Calculated properties

Compound & System & Method & Remark & Result \\
\hline
unsupported 12-cation-layer slab model of the (10-10) surface of α-Al2O3 (corundum, R-3c) & orientation given for a 4.8 × 4.8 × 13.0 Å bulk cell, each surface carrying 3 adsorbed NH3 per 62 Å² & r2SCAN+rVV10 & not checked against measurements & average bond distance in metal layer 1 counting inward from the surface (mean of top and bottom) 1.874 Å; average bond distance in metal layer 2 counting inward from the surface (mean of top and bottom) 1.894 Å; average bond distance in metal layer 3 counting inward from the surface (mean of top and bottom) 1.893 Å; average bond distance in metal layer 4 counting inward from the surface (mean of top and bottom) 1.900 Å; average bond distance in metal layer 5 counting inward from the surface (mean of top and bottom) 1.899 Å; average bond distance in metal layer 6 counting inward from the surface (mean of top and bottom) 1.898 Å \\
a free-standing (001) film of 5 cation layers cut from polar orthorhombic (Pca21) Hf0.5Zr0.5O2 & polar axis c, Hf and Zr in alternate planes, bare, faces named by its polarization as cut & r2SCAN+rVV10 & not checked against measurements; the film left that phase as it relaxed, and what it became depends on the search & average bond distance in metal layer 1 counting from the positively polarised surface 2.055 Å; average bond distance in metal layer 2 counting from the positively polarised surface 2.113 Å; average bond distance in metal layer 3 counting from the positively polarised surface 2.119 Å; average bond distance in metal layer 4 counting from the positively polarised surface 2.095 Å; average bond distance in metal layer 5 counting from the positively polarised surface 2.043 Å \\
a free-standing (101) film of 5 cation layers cut from rutile (P42/mnm) TiO2 & bare & r2SCAN+rVV10 & not checked against measurements & average bond distance in metal layer 1 counting inward from the surface (mean of top and bottom) 1.879 Å; average bond distance in metal layer 2 counting inward from the surface (mean of top and bottom) 1.945 Å; average bond distance in metal layer 3 counting inward from the surface (mean of top and bottom) 1.949 Å \\
unsupported GaN(100) film (NaCl structure, Fm-3m, 4 cation layers) & without adsorbed species & r2SCAN+rVV10 & not checked against measurements & average bond distance in metal layer 1 counting inward from the surface (mean of top and bottom) 2.101 Å; average bond distance in metal layer 2 counting inward from the surface (mean of top and bottom) 2.110 Å \\
free-standing (101) slab of tetragonal (P42/nmc) HfO2 with 5 cation layers & orientation given for a 3.6 × 3.6 × 5.2 Å bulk cell, each surface carrying 3 adsorbed HCl per 45 Å² & r2SCAN+rVV10 & not checked against measurements; it may have no barrier to the lower form; only metastable & average bond distance in metal layer 1 counting inward from the surface (mean of top and bottom) 2.147 Å; average bond distance in metal layer 2 counting inward from the surface (mean of top and bottom) 2.124 Å; average bond distance in metal layer 3 counting inward from the surface (mean of top and bottom) 2.136 Å \\
freestanding (011)-oriented ZrO2 thin film 6 cation layers thick, cut from the ferroelectric orthorhombic Pca2_1 phase & polarization along the c axis, (1×2) surface cell, 1 O²⁻ added to the positive side and 1 removed from the negative side per 76 Å² & r2SCAN+rVV10 & not checked against measurements & average bond distance in metal layer 1 counting from the positively polarised surface 2.087 Å; average bond distance in metal layer 2 counting from the positively polarised surface 2.161 Å; average bond distance in metal layer 3 counting from the positively polarised surface 2.154 Å; average bond distance in metal layer 4 counting from the positively polarised surface 2.132 Å; average bond distance in metal layer 5 counting from the positively polarised surface 2.139 Å; average bond distance in metal layer 6 counting from the positively polarised surface 2.075 Å \\
freestanding (10-10)-oriented film of wurtzite AlN (P63mc, 3 cation layers thick) & without adsorbed species & r2SCAN+rVV10 & not checked against measurements; it may have no barrier to the lower form; only metastable & average bond distance in metal layer 1 counting inward from the surface (mean of top and bottom) 1.838 Å; average bond distance in metal layer 2 counting inward from the surface (mean of top and bottom) 1.886 Å \\
free-standing rutile (P42/mnm) SnO2(100) slab with 2 cation layers & without adsorbed species & r2SCAN+rVV10 & not checked against measurements & average bond distance in metal layer 1 counting inward from the surface (mean of top and bottom) 2.047 Å \\
free-standing (01-11) film of 6 cation layers cut from hexagonal (P-3m1) La2O3 & 2×1 slab supercell, top and bottom each binding 1 H2O per 55 Å² cell, (hkl) in the 3.9 × 3.9 × 6.1 Å setting & r2SCAN+rVV10 & not checked against measurements & average bond distance in metal layer 1 counting inward from the surface (mean of top and bottom) 2.406 Å; average bond distance in metal layer 2 counting inward from the surface (mean of top and bottom) 2.449 Å; average bond distance in metal layer 3 counting inward from the surface (mean of top and bottom) 2.449 Å \\
a free-standing (10-10) film of 6 cation layers cut from wurtzite (P63mc) ZnO & 2×1 cell, with 2 × (O replaced by 2 F) on each face per 34 Å² cell & r2SCAN+rVV10 & not checked against measurements & average bond distance in metal layer 1 counting inward from the surface (mean of top and bottom) 1.962 Å; average bond distance in metal layer 2 counting inward from the surface (mean of top and bottom) 1.967 Å; average bond distance in metal layer 3 counting inward from the surface (mean of top and bottom) 1.970 Å \\
unsupported MgO(100) film (NaCl structure, Fm-3m, 8 cation layers) & 2×2 surface unit cell, area 35 Å², H2O adsorbed on both sides, 2 on each & r2SCAN+rVV10 & not checked against measurements & average bond distance in metal layer 1 counting inward from the surface (mean of top and bottom) 2.101 Å; average bond distance in metal layer 2 counting inward from the surface (mean of top and bottom) 2.096 Å; average bond distance in metal layer 3 counting inward from the surface (mean of top and bottom) 2.093 Å; average bond distance in metal layer 4 counting inward from the surface (mean of top and bottom) 2.093 Å \\